Computed values

According to r2SCAN+D3(BJ), MgCuAgZn6 (Cm) ((010) biaxial strain, ε = +1.5%) has a density of states within about 0.2 eV of the Fermi level of 0.256 states/eV per atom.

At the r2SCAN+D3(BJ) level, H2Hg2O3 (P-3m1) (on the lattice of H2Cd2O3) shows a density of states within about 0.2 eV of the Fermi level of 0.195 states/eV per atom.

According to MS-B86bl, Ir8Cu (I4/mmm) has a density of states within about 0.2 eV of the Fermi level of 1.093 states/eV per atom.

According to SCAN, BiTe (P63/mmc) (remark: doubtful) has a density of states within about 0.2 eV of the Fermi level of 0.621 states/eV per atom.

At the LDA level, MnCuSn (I4mm) (under 8 GPa pressure) shows a density of states within about 0.2 eV of the Fermi level of 0.883 states/eV per atom, a mean Fermi velocity of 2.619 10⁵ m/s, a spin polarisation near the Fermi level of -52.15 % and a largest spin moment on one atom of 2.651 μB.

According to r2SCAN, CoNi2Sn3 (P-3m1) (on the lattice of CoNi2Al3) has a density of states within about 0.2 eV of the Fermi level of 0.224 states/eV per atom, a shear modulus (Hill average) of 108.0 GPa, a Young's modulus (Hill average) of 300.3 GPa, an elastic constant C11 of 623.0 GPa, an elastic constant C12 of 390.0 GPa and an elastic constant C13 of 360.9 GPa.

At the LDA level, Bi2Te3-type In2Te3 (strained +2.25% in shear between [1-100] and [11-20]) shows a density of states within about 0.2 eV of the Fermi level of 0.309 states/eV per atom.

According to r2SCAN, Fe4Co3Ni (I4/mmm) has a density of states within about 0.2 eV of the Fermi level of 0.832 states/eV per atom, a spin polarisation near the Fermi level of -69.69 % and a largest spin moment on one atom of 2.984 μB.

At the HSE06+D3(BJ) level, YInI (P-3m1) shows a density of states within about 0.2 eV of the Fermi level of 0.075 states/eV per atom.

At the r2SCAN+SOC level, Ag5Cu3 (P2/m) shows a density of states within about 0.2 eV of the Fermi level of 0.298 states/eV per atom.

According to r2SCAN+D3(BJ), Sn2VSe5S (Cm) has a density of states within about 0.2 eV of the Fermi level of 0.223 states/eV per atom, a spin polarisation near the Fermi level of 78.16 % and a largest spin moment on one atom of 1.337 μB.

According to GAM, Ni7Sb (Fm-3m) has a density of states within about 0.2 eV of the Fermi level of 1.385 states/eV per atom, a spin polarisation near the Fermi level of -65.21 % and a largest spin moment on one atom of 0.727 μB.

According to HISS, Mg3RuPd2InPb2 (Amm2) (on the lattice of Mg3RuPd2InGe2) (remark: doubtful) has a density of states within about 0.2 eV of the Fermi level of 0.304 states/eV per atom.

According to LDA, ZrCuAl (Imma) has a density of states within about 0.2 eV of the Fermi level of 1.186 states/eV per atom.

According to TASK, B20 CrGe (P213) has a density of states within about 0.2 eV of the Fermi level of 0.535 states/eV per atom, a spin polarisation near the Fermi level of -41.75 % and a largest spin moment on one atom of 2.202 μB.

At the PBEsol level, TiV2Fe (Immm) shows a density of states within about 0.2 eV of the Fermi level of 0.615 states/eV per atom, a mean Fermi velocity of 4.253 10⁵ m/s, a shear modulus (Hill average) of 88.19 GPa, a Young's modulus (Hill average) of 231.1 GPa, a Poisson's ratio (Hill average) of 0.310 and a longitudinal speed of sound in a polycrystal of 6.904 km/s.

At the OFR2 level, Ni3Pd2CuSn2 (Pm) (constrained to the Ni3Au2CuSn2 lattice) shows a density of states within about 0.2 eV of the Fermi level of 0.613 states/eV per atom.

At the AM05 level, Hf2Ti2Al3 (P6/mmm) (under uniaxial strain of -1.5% in the [1-100] direction) shows a density of states within about 0.2 eV of the Fermi level of 0.514 states/eV per atom.

At the PBEsol level, WCoSi (F-43m) shows a density of states within about 0.2 eV of the Fermi level of 1.379 states/eV per atom and a mean Fermi velocity of 2.272 10⁵ m/s.

At the LDA level, Nb5Mo3 (P4/mmm) (under uniaxial strain of -2.4% in the [001] direction) shows a density of states within about 0.2 eV of the Fermi level of 0.815 states/eV per atom.

At the PBEsol level, Sc2Se (P63mc) (constrained to the Sc2S lattice) shows a density of states within about 0.2 eV of the Fermi level of 0.866 states/eV per atom.

At the rev-vdW-DF2 level, MnRuI6 (C2/m) shows a density of states within about 0.2 eV of the Fermi level of 0.868 states/eV per atom, a spin polarisation near the Fermi level of 6.52 % and a largest spin moment on one atom of 3.821 μB.

According to PBEsol, Ba2Ag4In3Ga (P-4m2) (uniaxially strained by +1% along [110], zero transverse strain) has a density of states within about 0.2 eV of the Fermi level of 0.679 states/eV per atom, an energy relative to the unstrained cell of 0.371 meV/atom and a uniaxial stress, positive in tension of 0.614 GPa.

At the WC level, InYSe2 (Cccm) shows a density of states within about 0.2 eV of the Fermi level of 0.338 states/eV per atom.